Crystal, Symmetry, Case, Method, Remark, Result
"OH adsorbed on bare tetragonal SrTiO3(001), TiO2-ended", -, "coverage 0.83 per nm², intact", r²SCAN+rVV10, "a self-trapped state could be lower; the gap nearly closes, so it's sensitive to the cell and method; the real surface's reconstruction is left out", net Bader charge on the adsorbate -0.54 e; vacuum level shift on adsorption 0.22 eV; magnitude of the adsorbate's Hirshfeld spin moment 0.00 μB
ordered Hf0.5Zr0.5O2, "Pc, No. 7", "defect pair of a Sr atom occupying a Hf lattice site and a Sr atom occupying a Hf lattice site, polar orthorhombic phase, Hf and Zr in alternate (001) planes, charge -1, spin 1/2, about C1 symmetry, nucleus: Hf with 7 O at 2.03 to 2.22 Å, 2.11 Å from the atom with the most spin", PBEsol on HSE06 geometries, this charge is never the stable one; the isotropic part lacks core polarization, isotropic ¹⁷⁷Hf hyperfine coupling a -17.9 MHz; axial ¹⁷⁷Hf hyperfine coupling b (A∥ = a + 2b) -0.68 MHz
a-InGaO (In:Ga = 1:1), -, "In atom (bonded to 5 O at 2.01 to 2.51 Å), defect-free, melt-quenched sample 6", LAK on r²SCAN geometries, "such values missed their lab check, which had only other elements; a learned potential made the glass", quadrupole coupling C_Q of ¹¹⁵In -249 MHz
germanium, -, "defect pair of a substitutional C atom and a substitutional Sb atom, at the measured lattice, charge +1, C3v symmetry, local vibrational mode: the 2nd highest of 2", DFT-r2SCAN, -, share of the mode's kinetic energy (on the defect's C) 0.95; angle of the motion from a ⟨111⟩ direction (for the defect's C) 1 degrees
C, Fd-3m, "O on C's site next to a vacancy of C, net spin 2 μB at charge 0 and 3 μB at charge -1", DD-r²SCAN, the spin is unsure; such values missed their lab check, vertical emission energy if radiative (electron capture at charge 0) 1.17 eV; vertical photoionization energy (electron release from charge -1) 3.62 eV; vertical emission energy if radiative (hole capture at charge -1) 1.97 eV; vertical photoionization energy (hole release from charge 0) 4.41 eV
a Si dangling bond (backed by two C and one N) with B in place of the Si near the interface of nitrided SiO2 on 4H-SiC(11-20), -, 0.7 Å into the 4H-SiC from interface 1, TASK, one site in one model; shallow levels aren't counted, stable charge across the gap of 4H-SiC 0.00 e
thermal ALD of ruthenium films on Ru(10-15) from the diene complex Ru(dmbd)(CO)3 with O2 as the second reactant, -, "doses: 10 Pa for 2 s then 100 Pa for 10 s, with 5 s purges, dmbd: 2,3-dimethylbutadiene", a mean-field microkinetic model on r²SCAN+rVV10//rev-vdW-DF2 (worse than guessing on published processes), "this model missed its lab check; every site acts as a step edge in the model; the precursor already loosens a ligand as it lands; the model has no sink for the precursor's carbon, so any that stays limits growth; no sign that the precursor is stable; saturation is unsure, as dense layers rebuild the surface", highest temperature of the ALD window (scanned from 50 to 400 °C) 400 °C
the reaction Hf(NH)Br4* + H* → Hf(NH)Br3* + HBr* on Hf/N-terminated HfN(100), -, -, harmonic transition-state theory on optB88-vdW//rev-vdW-DF2, "the same calculation in rev-vdW-DF2 missed its lab check on barriers; a much lower path may exist; the path's real top is probably higher; only an estimate, as no saddle converged; a reactant or product has no intact minimum", "log10 of the forward rate constant in s⁻¹ (200 °C, per site at unit coverages) -12.4; log10 of the forward rate constant in s⁻¹ (300 °C, per site at unit coverages) -7.9; log10 of the forward rate constant in s⁻¹ (400 °C, per site at unit coverages) -4.8"
"amorphous multicomponent oxide with In, Ga and Zn cations in a mole ratio of 5:1:6", -, "O atom (bonded to 4 Zn at 1.88 to 2.01 Å), defect-free, melt-quenched sample 6", r²SCAN with semicore states, such values missed their lab check; a learned potential made the glass, quadrupole coupling C_Q of ¹⁷O 2.57 MHz
adsorbate-free Co (0001) facet, -, "C atom (in C6H18N3Ti; bonded to 3 H and N; one of 6 alike) of the adsorbed product of the step Ti(NMe2)4 → Ti(NMe2)3* + NMe2*, coverage 1.19 × 10¹⁴ cm⁻²", RPBE ΔSCF on r²SCAN+rVV10 geometries, "not checked against measurements; the product may have lower forms; the hole is probably overscreened in this small cell; a charge-transfer final state, so the main line may lie higher", "core-level C 1s binding-energy shift (relative to C bonded to 3 H and N in gaseous Ti(NMe2)4, a mean over 8 such atoms, after adding the adsorbate-free surface's work function) 0.04 eV"
reaction Co(tmeda)Cl2(g) + 5/3 Al(N(CH3)2)3(g) → CoAl(s) + 2/3 AlCl3(g) + 5 CH3NCH2(g) + 3/2 C2H4(g) + 2 HCN(g) + 9/2 H2(g) + CH4(g), -, tmeda: tetramethylethylenediamine, optB88-vdW//rev-vdW-DF2, "this method missed its lab check, putting depositions too far uphill", electronic reaction energy 8.96 eV; reaction free energy with each gas at 1 bar (200 °C) -1.40 eV; reaction free energy with each gas at 1 bar (300 °C) -3.19 eV; reaction free energy with each gas at 1 bar (400 °C) -4.98 eV
a-SiO2-coated a-InGaZnO4, -, "interstitial O (charge +1; spin moment 1 μB; 2.7 Å into the amorphous InGaZnO4 from the interface; nearest its centre are O at 0.0 Å, O at 1.3 Å and In at 2.4 Å) in a stack", PBEsol on HSE06 geometries, atoms' shifts narrowly missed their lab check; one small model of the interface; includes a wider rearrangement of the stack, "initial-state O 1s binding-energy shift caused by the defect (one atom 1.3 Å from the defect's centre) 3.05 eV; initial-state In 3d binding-energy shift caused by the defect (one atom 2.4 Å from the defect's centre) -0.14 eV; initial-state In 3d binding-energy shift caused by the defect (one atom 2.5 Å from the defect's centre) -0.12 eV; initial-state O 1s binding-energy shift caused by the defect (one atom 2.6 Å from the defect's centre) 0.03 eV; initial-state O 1s binding-energy shift caused by the defect (one atom 2.9 Å from the defect's centre, the lower in value of 2 sorts there) -0.50 eV; initial-state O 1s binding-energy shift caused by the defect (one atom 2.9 Å from the defect's centre, the higher in value of 2 sorts there) 0.03 eV"
Ho-doped polar orthorhombic Hf0.5Zr0.5O2 (Pca2₁) with Ho on 6.25% of cation sites and charge-compensating vacancies on 1.56% of O sites, -, "zero external stress, one special quasi-random Hf15Zr15Ho2O63 cell, domain-wall-free switching with interchange of the spacer and polar layers", r²SCAN+rVV10, not checked against measurements, "switching barrier 48.6 meV per formula unit; energy of the reversed state relative to the start, with the dopants left in place 16.4 meV per formula unit; spontaneous polarization (half the charge switched along c) 48.8 μC/cm²"
bare Si(001) slab with the (2×1) reconstruction, -, "band of the scissor of BH2 bonded to Si (one mode per cell) at the reacting site after the step BH3(g) → BH2* + H* (at the two atoms of one dimer (bare Si and bare Si)), 2.4 nm² per periodic cell", r²SCAN+rVV10, not checked against measurements; the product may have lower forms, "infrared intensity (per cell, field normal to the surface) 13 km/mol"
A-type lanthanum oxide, -, "Mn atom occupying a La lattice site, charge +1, spin 3/2, about Cs symmetry, nucleus: O with 1 Mn at 1.83 Å and 3 La at 2.54 to 2.61 Å, 1.83 Å from the atom with the most spin", PBEsol on HSE06 geometries, this charge is never the stable one, isotropic ¹⁷O hyperfine coupling a -8.58 MHz; axial ¹⁷O hyperfine coupling b (A∥ = a + 2b) 3.69 MHz; quadrupole coupling eQVzz/h of ¹⁷O 1.43 MHz; net spin on the atom (in its Voronoi cell) 0.095 electrons
atomic H adsorbed on Al/Cu-terminated θ-CuAl2(101), -, -, rev-vdW-DF2, -, shortest bond from adsorbate H to surface Cu 1.70 Å; shortest bond from adsorbate H to surface Al 1.74 Å
monoclinic hafnium oxide, -, "Ni atom occupying a Hf lattice site, q = -2, S = 2/2, n_def = 1×10²⁰ cm⁻³, without phonon–carrier scattering, orientational average", HSE06 (partly with r²SCAN force constants) + T-matrix and Boltzmann transport, the same calculation in r2SCAN missed its lab check on dopants that give free carriers; the defect's scattering is probably a little low; leaves out scattering by the defect's spin or reorientation; the host's anharmonic force constants fit less well than usual, reduction of the lattice thermal conductivity at 300 K 14 %; added thermal resistivity at 300 K 13 m K/kW
wurtzite GaN, P63mc, "Au on Ga's site, charge +1, spin 3/2, about C3v symmetry, nucleus: Ga with 4 N at 1.94 to 1.95 Å, 5.52 Å from the atom with the most spin, mean of 3 alike", DFT-HSE06, the isotropic part lacks core polarization, principal ⁶⁹Ga hyperfine value (smallest in size) -2.09 MHz; principal ⁶⁹Ga hyperfine value (middle in size) -2.47 MHz; principal ⁶⁹Ga hyperfine value (largest in size) -2.52 MHz
dissociation of adsorbed SiH3CH3 into adsorbed SiH2CH3 and H on CO-precovered Ni/Si-terminated NiSi(111) (8.6 CO/nm²), -, slab cell with a surface area of 1.16 nm², harmonic transition-state theory on optB88-vdW//rev-vdW-DF2, the same calculation in rev-vdW-DF2 missed its lab check on clean surfaces' barriers; the surface itself rearranges, "log10 of the forward rate constant in s⁻¹ (200 °C) 0.2; log10 of the forward rate constant in s⁻¹ (300 °C) 2.1; log10 of the forward rate constant in s⁻¹ (400 °C) 3.4; log10 of the reaction probability per collision from the gas (300 °C, if the layer doesn't block it) -9.4"
h-boron nitride, -, "defect pair of a C atom occupying a B lattice site and a Si atom occupying a B lattice site, at the measured lattice, charge +1, spin 1/2, about C1 symmetry, nucleus: C with 3 N at 1.34 to 1.38 Å, part of the defect, 2.66 Å from the atom with the most spin", DFT-HSE06, -, isotropic ¹³C hyperfine coupling a 2.44 MHz; axial ¹³C hyperfine coupling b (A∥ = a + 2b) 3.65 MHz; net spin on the atom (in its Voronoi cell) 0.032 electrons; net s spin on the atom (in its PAW sphere) 0.001 electrons; net p spin on the atom (in its PAW sphere) 0.019 electrons
molybdenum, "Im-3m, No. 229", "Si_Mo–Cl_Mo defect pair, 108-atom host supercell", RPBE on rescaled r²SCAN geometries, "not checked against measurements; may not be converged with the k-mesh; only an order of magnitude, with no vibrational entropy", "log10 of the equilibrium pairing constant (the pairs' concentration over the product of the lone atoms', all per host atom, in dilute solution at 100 °C) 1.3; log10 of the equilibrium pairing constant (the pairs' concentration over the product of the lone atoms', all per host atom, in dilute solution at 400 °C) 1.1"
amorphous In-Ga-Zn oxide (In:Ga:Zn = 1:2:1), -, "O atom (bonded to 1 In, 2 Ga and 1 Zn; 3.22 Å from the defect) at an O vacancy holding one H (charge +1; as H on metal; the missing O was bonded to 1 In and 2 Ga; nearest metals Ga at 1.7 Å, In at 2.7 Å, Ga at 2.9 Å, Ga at 3.0 Å and Zn at 3.1 Å)", DFT-r2SCAN, "not checked against measurements; a learned potential made the glass; without the cell's charged background, about 0.2 eV higher per unit of positive charge; with the core hole its sign may differ", initial-state O 1s binding-energy shift (relative to its element's mean in the defect-free film) 0.71 eV; initial-state O 1s binding-energy shift (relative to the same atom without the defect) -0.09 eV
cadmium sulfide, "P63mc, No. 186", "hexagonal wurtzite, shear plane (0001), shear direction [1-100], cell otherwise free to deform", DFT-r2SCAN, -, distance between the Cd-S neighbours that the load stretches most (at 0% shear strain) 2.549 Å; distance between the Cd-S neighbours that the load stretches most (at 1.4% shear strain) 2.549 Å; distance between the Cd-S neighbours that the load stretches most (at 3.5% shear strain) 2.550 Å; distance between the Cd-S neighbours that the load stretches most (at 7% shear strain) 2.552 Å; distance between the Cd-S neighbours that the load stretches most (at 10.5% shear strain) 2.556 Å; distance between the Cd-S neighbours that the load stretches most (at 14% shear strain) 2.564 Å
monoclinic arsenic triselenide, "P21/c, No. 14", interstitial Ni, DFT-HSE06, a lower state may be missing; this method missed its lab check on levels, zero phonon line (hole capture at charge 0) 1.37 eV; relaxation energy (hole capture at charge 0) 0.69 eV; emission peak if radiative (hole capture at charge 0) 0.69 eV; emission width at 300 K (hole capture at charge 0) 0.45 eV